Simulation summary

Sn2TaTi3 [No. 164] | PBEsol | lowest optical phonon at the zone centre (negative if imaginary): 97.36 cm⁻¹
Cu4Pt3Co [No. 12] | SevenNet-l3i5 (machine-learned potential) | lowest optical phonon at the zone centre (negative if imaginary): 51.59 cm⁻¹
ZnCd2S2Se [No. 156], P = 4.5 GPa | Stillinger-Weber (force field) | lowest optical phonon at the zone centre (negative if imaginary): 74.49 cm⁻¹
Mg2GeO4 [No. 122] | SevenNet-l3i5 (machine-learned potential) | lowest optical phonon at the zone centre (negative if imaginary): 109.0 cm⁻¹
anti-CdCl2-type Cs2O [No. 166], (0001) in-plane biaxial strain of +3%, no out-of-plane cell relaxation | LDA | lowest optical phonon at the zone centre (negative if imaginary): 53.23 cm⁻¹
GaRh2V [No. 139] | MACE-MPA-0 (machine-learned potential) | lowest optical phonon at the zone centre (negative if imaginary): 116.5 cm⁻¹
Cu3V [No. 221] | HSE06 (remark: doubtful) | lowest optical phonon at the zone centre (negative if imaginary): 150.5 cm⁻¹
SnInCu2 [No. 26] | PET-OMat-S (machine-learned potential) | lowest optical phonon at the zone centre (negative if imaginary): 56.19 cm⁻¹
Ga5InFe2Ti8 [No. 139] | PET-OMat-S (machine-learned potential) | lowest optical phonon at the zone centre (negative if imaginary): 60.66 cm⁻¹
PtCoAl [P-62m] | MACE-MPA-0 (machine-learned potential) | lowest optical phonon at the zone centre (negative if imaginary): 55.46 cm⁻¹
Ti3Fe [P63/mmc] | PBEsol | lowest optical phonon at the zone centre (negative if imaginary): -163.4 cm⁻¹
Al2MnV [No. 123] | LDA | lowest optical phonon at the zone centre (negative if imaginary): 190.8 cm⁻¹
Au2Ta [No. 71] | PBEsol | lowest optical phonon at the zone centre (negative if imaginary): 87.12 cm⁻¹
Hg2Cs2Se3 [No. 12] | PET-OMAD-S (machine-learned potential) | lowest optical phonon at the zone centre (negative if imaginary): -42.06 cm⁻¹
Ba3HfZr2Sb6 [C2/m] | SevenNet-0 (machine-learned potential) | lowest optical phonon at the zone centre (negative if imaginary): 40.42 cm⁻¹
Ge8H19AlCl2N2 [No. 4] | rVV10 | lowest optical phonon at the zone centre (negative if imaginary): 15.38 cm⁻¹